Computed values

tetragonal Hg-Fe compound HgFe (space group P4/mmm), on the lattice of PtFe
functional: PBEsol+DMFT
maximum PM-phase persistent d-shell moment: 1.939 μ_B
maximum equal-time d-shell moment: 2.324 μ_B